Calculated properties

r2SCAN+rVV10 gives MoCl5 adsorbed on a full inhibitor layer of butanethiol (bound by BuSH → C4H9S* + H*; 4.4 per nm²), less one molecule per cell, on clean (010) surface of orthorhombic NiSi (Pnma, b < a and b < c) (1.13 nm² cell) (remark: the reference layer relaxed to a lower form; the slab has a lower form) a shortest distance from the molecule's Mo to an inhibitor's S of 2.69 Å, a shortest distance from the molecule's Mo to an inhibitor's H of 1.92 Å, a nearest-neighbor distance from the molecule's Cl to surface Ni of 2.29 Å, a precursor Mo height relative to the top of the undisturbed layer (highest heavy atom) of -2.1 Å and a net Bader charge of the adsorbed molecule of -1.12 e.
r2SCAN+rVV10 gives MoCl5 adsorbed on a full inhibitor layer of thiophene (bound by thiophene → C4H4S*; 2.6 per nm²) on clean (110) surface of molybdenum (1.54 nm² cell) a shortest distance from the molecule's Mo to an inhibitor's S of 2.65 Å, a nearest-neighbor distance from the molecule's Cl to surface Mo of 2.45 Å, a precursor Mo height relative to the top of the undisturbed layer (highest heavy atom) of 2.0 Å and a net Bader charge of the adsorbed molecule of -1.00 e.
r2SCAN+rVV10 predicts that MoCl5 adsorbed on a full inhibitor layer of ethanethiol (bound by EtSH → C2H5S* + ½ H2; 5.0 per nm²), less one molecule per cell, on clean (100) surface of TiN (1.78 nm² cell) has a shortest distance from the molecule's Mo to an inhibitor's S of 2.57 Å, a nearest-neighbor distance from the molecule's Cl to surface Ti of 2.41 Å, a precursor Mo height relative to the top of the undisturbed layer (highest heavy atom) of -0.6 Å and a net Bader charge of the adsorbed molecule of -1.20 e.